Computed values

According to transition-state theory on rev-vdW-DF2//r²SCAN+rVV10, the reaction O-H* + Ru(EtCp)2 → O-Ru(EtCp)* + EtCpH (Ru(EtCp)2 = bis(ethylcyclopentadienyl)ruthenium) at a full inhibitor layer of (dimethylamino)dimethyl(3,3,3-trifluoropropyl)silane (bound by SiMe2(C2H4CF3)(NMe2) + H* → SiC5H10F3* + C2H7N; 0.7 per nm²) on methyl-functionalized amorphous SiO$_2$ (model of SiOCH) with 2.8 Si-CH$_3$/nm² and 1.4 OH/nm² (1.45 nm² surface unit cell, gas-phase pressure of 10 Pa) (remark: not checked against measurements; an unconfirmed saddle; includes a rearrangement of the surface; one patch of a glass that a learned potential made; the slab may have a lower form; with estimated vibrations) has an Arrhenius parameter E$_a$ for the rate constant from the adsorbed state at 250 °C of 2.44 eV, a log10 of the surface reaction rate constant relative to the adsorbed state, k in s⁻¹, T = 250 °C of -10.3, a log10 of the backward rate constant (s⁻¹) at 250 °C of 6.5 and a log10 of the reactive sticking probability at 250 °C of -23.6.
At the transition-state theory on r²SCAN+rVV10 level, the reaction N-H* + HfCl4 → N-HfCl3* + HCl at a full inhibitor layer of benzoic acid (bound by PhCOOH + NH2* → C7H5O2* + NH3; 4.3 per nm²), less one molecule per cell, on amorphous Si3N4 with 4.3 NH2 and 4.3 NH per nm² (1.16 nm² cell, gas at 10 Pa) (remark: not checked against measurements; its edge-sharing tetrahedra may be unusually reactive; one patch of a glass that a learned potential made; the slab has a lower form; with estimated vibrations) shows an Arrhenius parameter E$_a$ for the rate constant from the adsorbed state at 250 °C of 1.54 eV, a lg(A/s⁻¹) for the forward reaction of the adsorbed reactant, T = 250 °C of 10.8, a log10 of the surface reaction rate constant relative to the adsorbed state, k in s⁻¹, T = 250 °C of -4.1, a log10 of the backward rate constant (s⁻¹) at 250 °C of 11.1 and a log10 of the reactive sticking probability at 250 °C of -15.8.
At the transition-state theory on ωB97M-V//r²SCAN+rVV10 level, the reaction O-H* + HfCp(NMe2)3 → O-Hf(C5H5)(NMe2)2* + HNMe2 (HfCp(NMe2)3 = (cyclopentadienyl)tris(dimethylamido)hafnium) at a full inhibitor layer of trimethoxy(propyl)silane (bound by Si(nPr)(OMe)3 + H* → SiC5H13O2* + CH4O; 2.5 per nm²), less one molecule per cell, on amorphous HfO$_2$ with 6.7 OH/nm² (1.19 nm² surface unit cell, gas-phase pressure of 10 Pa) (remark: not checked against measurements; one patch of a glass that a learned potential made; with estimated vibrations) shows an Arrhenius parameter E$_a$ for the rate constant from the adsorbed state at 250 °C of 1.52 eV, a log10 of the surface reaction rate constant relative to the adsorbed state, k in s⁻¹, T = 250 °C of -4.6, a log10 of the backward rate constant (s⁻¹) at 250 °C of 7.9 and a log10 of the reactive sticking probability at 250 °C of -13.4.
According to transition-state theory on optB88-vdW//r²SCAN+rVV10, the reaction Ru(dmbd)(CO)3 → C9H9O3Ru* + H* (by C-H scission; Ru(dmbd)(CO)3 = tricarbonyl(2,3-dimethylbutadiene)ruthenium) at a full inhibitor layer of acetic acid (bound by AcOH → C2H3O2* + ½ H2; 7.6 per nm²), less one molecule per cell, on Ru(0001) (clean surface) (1.57 nm² surface unit cell, gas-phase pressure of 10 Pa) (remark: not checked against measurements; with estimated vibrations) has an Arrhenius parameter E$_a$ for the rate constant from the adsorbed state at 250 °C of 2.12 eV, a log10 of the surface reaction rate constant relative to the adsorbed state, k in s⁻¹, T = 250 °C of -8.7 and a log10 of the reactive sticking probability at 250 °C of -22.1.